First-principles data

When La2Y2O4TeF2 (space group I4/mmm) is calculated with DFT (r2SCAN), the net spin moment is 0.00 μB/atom. When MgHfPd2Cd (space group C2/m) is calculated with DFT (r2SCAN), the net spin moment is 0.00 μB/atom.